DFT results

DFT (PBEsol) gives delafossite CuAlO2 [#166] (ε_biax = -3% in the (0001) plane, all other strains zero) a mean distance to the nearest neighbour of 1.850 Å, a shortest distance from Al to its first shell of neighbours of 1.873 Å and a longest distance from Al to its first shell of neighbours of 1.873 Å.
DFT (PBEsol) predicts that tetragonal NiCuAl2 [#123] (cell parameters taken from RuCuAl2) has a mean distance to the nearest neighbour of 2.556 Å and a mean distance from the Ni site to its 14 nearest neighbours of 2.723 Å.
DFT (PBEsol) gives trigonal CaMg2As2 [#164] (cell parameters taken from CaMg2Sb2) a mean distance to the nearest neighbour of 2.903 Å and a mean distance from the As site to its 7 nearest neighbours of 3.015 Å.
DFT (PBEsol) gives orthorhombic AlCu3 [#47] (cell parameters taken from NiCu3) a mean distance to the nearest neighbour of 2.484 Å and a mean distance from the Al site to its 12 nearest neighbours of 2.504 Å.
DFT (PBEsol) gives cubic LiAg7 [#225] (cell parameters taken from LiPt7) a mean distance to the nearest neighbour of 2.741 Å and a mean distance from the Ag site to its 12 nearest neighbours of 2.741 Å.
DFT (PBEsol) gives AlB2-type ScB2 [P6/mmm] (+4.5% shear strain between [11-20] and [0001]) a mean distance to the nearest neighbour of 2.023 Å, a shortest distance from B to its first shell of neighbours of 1.805 Å and a longest distance from B to its first shell of neighbours of 1.806 Å.
DFT (PBEsol) gives rhombohedral GaBO3 [#167] (cell parameters taken from LuBO3) a mean distance to the nearest neighbour of 1.578 Å and a mean distance from the Ga site to its 6 nearest neighbours of 2.213 Å.
DFT (PBEsol) gives OsAl2 [I4/mmm] (+1% biaxial strain in the (110) plane, other dimensions held) a mean distance to the nearest neighbour of 2.607 Å, a shortest distance from Os to its first shell of neighbours of 2.607 Å and a longest distance from Os to its first shell of neighbours of 3.172 Å.
r2SCAN meta-GGA gives tetragonal NbRuRhCu [#99] (cell parameters taken from NbRuRhAl) a mean distance to the nearest neighbour of 2.634 Å and a mean distance from the Cu site to its 8 nearest neighbours of 2.650 Å.
DFT (PBEsol) gives K [Im-3m] (+2% uniaxial strain along [110], other dimensions held) a mean distance to the nearest neighbour of 4.518 Å, a shortest distance from K to its first shell of neighbours of 4.518 Å and a longest distance from K to its first shell of neighbours of 4.579 Å.
DFT (PBEsol) gives tetragonal GaBP2 [#115] (ε_biax = -1.5% in the (001) plane, all other strains zero) a mean distance to the nearest neighbour of 2.080 Å, a shortest distance from P to its first shell of neighbours of 2.016 Å and a longest distance from P to its first shell of neighbours of 2.272 Å.
PBE+D3(BJ) predicts that beta-H2CdO2 (ε_biax = +2% in the (0001) plane, all other strains zero) has a mean distance to the nearest neighbour of 1.245 Å.
DFT (PBEsol) gives tetragonal Zn2SSe [#115] (ε_biax = +4.5% in the (001) plane, all other strains zero) a mean distance to the nearest neighbour of 2.430 Å, a shortest distance from Zn to its first shell of neighbours of 2.410 Å and a longest distance from Zn to its first shell of neighbours of 2.490 Å.
DFT (PBEsol) gives trigonal BeZn2S2Se [#156] (ε_biax = +3% in the (0001) plane, all other strains zero) a mean distance to the nearest neighbour of 2.266 Å, a shortest distance from Zn to its first shell of neighbours of 2.332 Å and a longest distance from Zn to its first shell of neighbours of 2.451 Å.
DFT (PBEsol) gives wurtzite ZnO (uniaxial ε_[0001] = +2.25%, ε⊥ = 0) a mean distance to the nearest neighbour of 1.984 Å, a shortest distance from Zn to its first shell of neighbours of 1.984 Å and a longest distance from Zn to its first shell of neighbours of 1.992 Å.
r2SCAN meta-GGA predicts that NaNCO [R3m] (+1.5% biaxial strain in the (0001) plane, other dimensions held) has a mean distance to the nearest neighbour of 1.509 Å, a shortest distance from N to its first shell of neighbours of 1.187 Å and a longest distance from N to its first shell of neighbours of 1.187 Å.
DFT (PBEsol) gives cubic ZrN [#225] (cell parameters taken from TiN) a mean distance to the nearest neighbour of 2.102 Å and a mean distance from the Zr site to its 6 nearest neighbours of 2.102 Å.
DFT (PBEsol) predicts that 2H-AlN (uniaxial ε_[11-20] = -2.25%, ε⊥ = 0) has a mean distance to the nearest neighbour of 1.875 Å, a shortest distance from N to its first shell of neighbours of 1.875 Å and a longest distance from N to its first shell of neighbours of 1.894 Å.
DFT (PBEsol) gives trigonal Ni2Ga3 [#164] (ε_biax = +2% in the (0001) plane, all other strains zero) a mean distance to the nearest neighbour of 2.433 Å, a shortest distance from Ga to its first shell of neighbours of 2.428 Å and a longest distance from Ga to its first shell of neighbours of 2.937 Å.
DFT (PBEsol) gives NaCl-type YS (uniaxial ε_[110] = +2%, ε⊥ = 0) a mean distance to the nearest neighbour of 2.730 Å, a shortest distance from S to its first shell of neighbours of 2.730 Å and a longest distance from S to its first shell of neighbours of 2.757 Å.
DFT (PBEsol) predicts that tetragonal WCu2Pt [#123] has a mean distance to the nearest neighbour of 2.657 Å, a lattice constant a of 3.758 Å, a lattice constant c of 3.837 Å and a mean distance from the Cu site to its 12 nearest neighbours of 2.676 Å.
DFT (PBEsol) predicts that tetragonal NiAgAl [#107] (cell parameters taken from NiCuAl) has a mean distance to the nearest neighbour of 2.414 Å and a mean distance from the Ag site to its 14 nearest neighbours of 2.667 Å.
DFT (PBEsol) gives CsBiSe2 [R-3m] (on the lattice of TlBiSe2) a mean distance to the nearest neighbour of 2.980 Å and a mean distance from the Cs site to its 6 nearest neighbours of 3.275 Å.
DFT (PBEsol) predicts that zinc-blende CdTe [#216] (ε_biax = +3% in the (001) plane, all other strains zero) has a mean distance to the nearest neighbour of 2.858 Å, a shortest distance from Cd to its first shell of neighbours of 2.858 Å and a longest distance from Cd to its first shell of neighbours of 2.858 Å.
DFT (PBEsol) predicts that trigonal YScAlN3 [#156] (ε_biax = -3% in the (0001) plane, all other strains zero) has a mean distance to the nearest neighbour of 2.162 Å, a shortest distance from N to its first shell of neighbours of 2.090 Å and a longest distance from N to its first shell of neighbours of 2.305 Å.
DFT (PBEsol) predicts that tetragonal LiBO2 [#122] (ε_biax = +1.5% in the (001) plane, all other strains zero) has a mean distance to the nearest neighbour of 1.617 Å, a shortest distance from O to its first shell of neighbours of 1.493 Å and a longest distance from O to its first shell of neighbours of 1.493 Å.
DFT (PBEsol) gives tetragonal TiAg [#129] (cell parameters taken from TiCd) a mean distance to the nearest neighbour of 2.842 Å and a mean distance from the Ag site to its 12 nearest neighbours of 3.001 Å.
DFT (PBEsol) predicts that hexagonal MoB [#187] (cell parameters taken from MoC) has a mean distance to the nearest neighbour of 2.182 Å and a mean distance from the B site to its 6 nearest neighbours of 2.182 Å.
DFT (PBEsol) gives orthorhombic PtCuAl [#44] (cell parameters taken from NiCuAl) a mean distance to the nearest neighbour of 2.467 Å and a mean distance from the Pt site to its 12 nearest neighbours of 2.571 Å.
DFT (PBEsol) gives cubic LiGa [#227] (-2% (001) biaxial strain) (remark: doubtful) a mean distance to the nearest neighbour of 2.648 Å, a shortest distance from Ga to its first shell of neighbours of 2.648 Å, a longest distance from Ga to its first shell of neighbours of 2.648 Å and a strain normal to the (001) plane of 2.169 %.
DFT (PBEsol) predicts that rhombohedral Rh3Sn2S2 [#166] (cell parameters taken from Ni3Sn2S2) has a mean distance to the nearest neighbour of 2.391 Å and a mean distance from the Rh site to its 2 nearest neighbours of 2.273 Å.
r2SCAN meta-GGA gives tetragonal HfSiC2 [#115] (ε_biax = +2% in the (001) plane, all other strains zero) a mean distance to the nearest neighbour of 2.025 Å, a shortest distance from Si to its first shell of neighbours of 1.981 Å and a longest distance from Si to its first shell of neighbours of 1.981 Å.